Simulation summary

Sn3GeSi4C8 in R3m
functional: GGA-PBEsol
hole mass (harmonic mean over directions): 0.451 m_e
energy of mixing from SnSiC2 and GeSiC2 in the R3m structure: 13.84 meV/atom

YScF6 in Fm-3m
functional: WC
remark: doubtful
hole mass (harmonic mean over directions): 3.973 m_e

Na3PN2O6 in Imm2
functional: GGA-PBEsol
remark: doubtful
hole mass (harmonic mean over directions): 7.639 m_e

ScBiAl2O6 in R3
functional: SCAN
hole mass (harmonic mean over directions): 1.626 m_e

BaSrHfTiO6 in Pmmm
functional: revPBE
hole mass (harmonic mean over directions): 1.280 m_e

LaYNb2O8 in P2
functional: r²SCAN
hole mass (harmonic mean over directions): 1.952 m_e
energy of mixing from YNbO4 and LaNbO4 in the P2/c structure: 13.21 meV/atom

Ca4As2Se in P-6m2
functional: GGA-PBEsol
hole mass (harmonic mean over directions): 0.417 m_e
shear modulus (Hill average): 9.72 GPa
Young's modulus (Hill average): 26.96 GPa
elastic constant C11: 60.36 GPa
elastic constant C12: 48.19 GPa
elastic constant C13: 21.93 GPa

Ba3Zr2SnO9 in P-3m1
functional: GGA-PBEsol
remark: doubtful
hole mass (harmonic mean over directions): 1.133 m_e

AlGa2B3P6 in Cm
functional: LDA
hole mass (harmonic mean over directions): 0.287 m_e

WSSe in R3m
functional: PBE+D3(BJ)
hole mass (harmonic mean over directions): 0.707 m_e

PbSbAsO6 in P312
functional: GGA-PBE
hole mass (harmonic mean over directions): 0.674 m_e
shear modulus (Hill average): 47.46 GPa
Young's modulus (Hill average): 123.4 GPa
highest zone-centre vibration of the computed cell: 653.5 cm⁻¹
energy of mixing from PbAs2O6 and PbSb2O6 in the P-31m structure: 12.95 meV/atom
Poisson's ratio (Hill average): 0.300

Be2Cd2HgTe5 in R3m
functional: LDA
hole mass (harmonic mean over directions): 0.155 m_e